DFT results

## gaseous InCl2(NH3)⁺, singlet, cation of: amminedichloroindium
ωB97X-D3(BJ) results
zero-point energy: 1.127 eV
harmonic wavenumber of the lowest-frequency vibration: 54 cm^-1
highest harmonic vibrational frequency: 3556 cm^-1

## isolated sodium adatom on an unsupported 2H-WSe₂ monolayer
r2SCAN+rVV10 + spin-orbit coupling results
remark: depends on the cell's size; a carrier spreads over the cell; such values missed their lab check
(+1/0) level relative to the valence band maximum: 1.04 eV
(+1/0) level's depth below the conduction band minimum: 0.37 eV
(+1/0) transition level referenced to vacuum: -4.04 eV
(0/−1) level relative to the valence band maximum: 1.84 eV
(0/−1) level's depth below the conduction band minimum: -0.42 eV
(0/-1) transition level referenced to vacuum: -3.25 eV

## germanium-I, Sb-vacancy complex, net spin 1 μB at charge -2 and 0 μB at charge -3
DD-r2SCAN results
remark: less sure for a partly filled level; depends on the cell's size; such barriers missed their lab check, and real ones can be far lower
classical activation energy for electron capture at charge -2, from the CC diagram: 0.06 eV
Marcus barrier height for electron trapping at the defect with charge -2: 0.08 eV
hole capture barrier from Marcus theory (initial charge state -3): 1.46 eV

## reaction 3 Mo(CO)6(g) + 2 Si2Cl6(g) → Mo3Si(s) + 3 SiCl4(g) + 18 CO(g)
ωB97M(2) with measured sublimation enthalpies and rev-vdW-DF2's formation energy of the solid results
remark: the same calculation in ωB97M-V missed its lab check
enthalpy change of the reaction at 298 K: 7.44 eV

## YAG (Y3Al5O12) in Ia-3d, Ga on Y's site
r2SCAN with HSE06 band edges + a polaron self-interaction correction results
remark: the host's gap may be too narrow
(+1/0) level relative to the valence band maximum: 1.39 eV
(+1/0) level's depth below the conduction band minimum: 4.87 eV

## C in place of one Ru atom 0.8 Å below the stepped Ru(10-15) surface, C relaxes off the site
BEEF-vdW on rescaled rev-vdW-DF2 geometries results
remark: the same calculation in rev-vdW-DF2 missed its lab check on pure metals
energy cost of replacing one ruthenium atom by carbon, relative to gaseous CH₄ less 2 H₂ and to solid ruthenium: 3.25 eV
segregation energy relative to the equivalent site 3.9 Å below the surface (negative if this site is favored): -1.03 eV

## cobalt disilicide in Fm-3m, cubic, vacancy-mediated Co self-diffusion jump, 3.76 Å jump with fractional vector 0, 0.5, 0.5
PBEsol + a wind-force scattering model results
remark: the same calculation in r2SCAN missed its lab check; its sign is often wrong in transition metals; the jump passes through an intermediate minimum
K (= Z*w·ρ, j ∥ jump direction, negative along the electron flow): -529 μΩ-cm

## an O vacancy near the interface of amorphous Al2O3 on amorphous InGaZn4O7, 0.2 Å into the amorphous InGaZn4O7 from interface 2
HSE06 results
remark: one site in one model; the glass itself may hold the carrier; a lower structure may be missing; this method missed its lab check
(+2/0) charge transition level above the a-InGaZn₄O₇ VBM: 2.40 eV

## neutral V atom interacting with a neutral Ga atom in vacuum, lowest electronic state found, head-on collision, by centre-of-mass energy
scalar-relativistic CCSD(T) results
remark: not checked against measurements
closest-approach distance at 1 eV: 1.914 angstrom
closest-approach distance at 3 eV: 1.772 angstrom
closest-approach distance at 30 eV: 1.264 angstrom
closest-approach distance at 100 eV: 0.991 angstrom
closest-approach distance at 300 eV: 0.746 angstrom
closest-approach distance at 1000 eV: 0.528 angstrom

## neutral Cr atom interacting with a neutral Rb atom in vacuum, lowest electronic state found, head-on collision, by centre-of-mass energy
scalar-relativistic ωB97M-V results
remark: not checked against measurements
closest-approach distance at 1 eV: 2.207 angstrom
closest-approach distance at 3 eV: 1.953 angstrom
closest-approach distance at 10 eV: 1.635 angstrom
closest-approach distance at 30 eV: 1.346 angstrom
closest-approach distance at 100 eV: 1.050 angstrom
closest-approach distance at 300 eV: 0.808 angstrom

## amorphous SiO₂ bearing 4.1 OH groups per square nanometer, C atom (in CF2; bonded to 2 F, and to O and Si of the surface) of reacted CF2 (inserted into a surface Si-O bond), coverage 0.69 per nm²
r2SCAN on r2SCAN+rVV10 geometries results
remark: one small patch, and a learned potential made the glass; the surface is metastable, as it has a lower form; other products may be lower
ground-state Bader charge of C: 1.19 e
Bader charge of C with the core hole (hole charge included): 0.55 e
number of electrons gained by the adsorbate on core-hole formation from Bader analysis, which overestimates the charge transfer: 0.79

## zinc-blende silicon carbide, C-site N complexed with a Si vacancy, 3C polytype, charge 0, spin 3/2, about C3v symmetry
HSE06 results
remark: such values missed their lab check; a state with opposed spins is lower; not HSE06's ground state; not corrected for spin contamination
DSS: 1363 MHz
spin-spin ZFS parameter abs(ESS): 0.00 MHz

## CuAl in C2/m, monoclinic, 0.2 at.% excess Cu, cell with β = 125°
PBEsol + transition-state theory with r2SCAN vibrations results
remark: the same calculation in r2SCAN missed its lab check on diffusion in compounds; leaves out a mechanism that could be faster; a lower path may exist
Ea of the net-transport (non-tracer) diffusivity of Al along b at 300 °C: 1.53 eV
log10 D_Al (cm²/s) at 100 °C, ∥ b, net transport, not tracer: -23.3
log10 D_Al (cm²/s) at 300 °C, ∥ b, net transport, not tracer: -16.1
log10 D_Al (cm²/s) at 400 °C, ∥ b, net transport, not tracer: -14.1

## orthorhombic Pca2_1 Hf₀.₅Zr₀.₅O₂:Sc (6.25% of cation sites) with compensating vacancies on 1.56% and additional uncompensated vacancies on 3.12% of the O sites, stress-free, one quasi-random Hf15Zr15Sc2O61 cell, single domain, axis 1 the long one and 3 along the polarization as counted from fluorite
r²SCAN results
remark: not checked against measurements
second-order elastic constant C44: 83 GPa
second-order elastic constant C55: 78 GPa
second-order elastic constant C66: 112 GPa

## aqueous-phase silicon–oxygen bond scission by HF with H₃O⁺ participation in silicon oxynitride modeled as the Si(NH₂)₃-OSiH₃ cluster, 3 further explicit waters, etchant at 1 mol/L, its parts already together, associative path
PBE0-D3(BJ)/SMD//B3LYP-D4 results
remark: this method missed its lab check; probably overstates the barrier, as another protonated group would leave first
largest free energy barrier at 25 °C measured from the reactants or any preceding on- or off-pathway minimum: 100.7 kJ mol⁻¹
log10 of the reaction rate per bond in 1/s from the Eyring equation at 25 °C with the preassociated etchant complex at 1 M: -4.8

## the gas-phase dissociation InEt2⁺ → InEt + C2H5⁺
ωB97M-V//ωB97X-D3(BJ) results
remark: not checked against measurements
0 K dissociation energy: 3.24 eV

## Os₂Al₃ in I4/mmm, tetragonal, interstitial Os
RPBE results
remark: not checked against measurements; its lowest form is Os on Al's site plus Al interstitial; uses lower magnetic states in which it wasn't relaxed
effective formation energy at 300 °C and exact stoichiometry: 6.01 eV
binding energy of the complex for Os on Al's site and Al interstitial (positive = bound): 0.08 eV

## interstitially incorporated H₂ molecule in underdense amorphous InGaZnO₄ (density 5.24 g cm⁻³), mean over sites beside voids, Fermi level at the conduction band minimum, against H2 gas
DD-PBE0 results
remark: a learned potential made the glass; not checked against measurements
ΔEf of undissociated H₂ in the 0 charge state: -0.03 eV

## gas-phase electron-impact dissociative ionization e + SiHClI₂ → SiClI₂⁺ + H + 2e
r2SCAN-D4//ωB97X-D3(BJ) results
remark: not checked against measurements
thermochemical threshold Eth(0 K): 10.91 eV

## the gas-phase addition WO2Cl2 + H2O → WO(OH)2Cl2
transition-state theory with Eckart tunneling on PBE0-D3(BJ)//ωB97X-D3(BJ) results
remark: not checked against measurements; may be far slower at low pressure
log10 rate constant (cm3 molecule-1 s-1, 100 °C, high-P limit): -19.2
log10 rate constant (cm3 molecule-1 s-1, 200 °C, high-P limit): -18.2
log10 rate constant (cm3 molecule-1 s-1, 300 °C, high-P limit): -17.4
log10 rate constant (cm3 molecule-1 s-1, 400 °C, high-P limit): -16.8

## Gd-doped layered hexagonal AlN (33.3% of cation sites, layers held flat), clamped to the wurtzite phase's (0001) plane at +1% biaxial strain, one quasi-random Al32Gd16N48 cell
r2SCAN+rVV10 results
remark: not checked against measurements
a lattice parameter: 3.383 angstrom
c-axis lattice parameter: 4.981 angstrom

## P solute atom at the Σ3 (111) symmetric tilt grain boundary about [1-10] in fcc Rh, one solute atom per 0.75 nm²
PBEsol results
remark: only its sign in r2SCAN was checked against measurements
Rice-Wang change in cleavage work per impurity atom (negative when embrittling), impurity left in place on cleavage: -1.17 eV

## MgZnO2 in Pmc21, As on Zn's site, an ordered alloy
HSE06 results
remark: the host's gap may be too narrow
(+3/+1) level relative to the valence band maximum: 1.94 eV
(+3/+1) level's depth below the conduction band minimum: 1.93 eV

## phosphorus segregated at the Mo(110)∥Si-terminated 3C-SiC(111) coincidence interface, substituting on the most open Mo site, one solute atom per 0.84 nm², matched at 6:5 surface cells, rotated by 19.5°, SiC strained by 2.3% and 0.2%
r²SCAN results
remark: not checked against measurements; an idealized interface, with no sites tried inside the SiC; the solute relaxes over 1 Å off that site
E_seg relative to a substitutional site in bulk Mo (negative if bound): -0.40 eV